non-crystalline ZrF4, reaction Zr(OCH3)4* → Zr vacancy + Zr(OCH3)4(g) at a top Zr atom (originally bonded to 6 F), surface area of 1.39 nm² per cell by rev-vdW-DF2//r²SCAN+rVV10 (remark: not checked against measurements; a state may be metastable; one site of one small amorphous model) -> ΔE_des of the etch product 3.05 eV
alpha-AlF3 (01-12), 5-fold coordinated site, reaction Al(CF3COO)3* → Al vacancy + Al(CF3COO)3(g) at a top Al atom (originally bonded to 5 F), surface area of 1.92 nm² per cell by RPBE//r²SCAN+rVV10 (remark: not checked against measurements; a state may be metastable) -> ΔE_des of the etch product 1.47 eV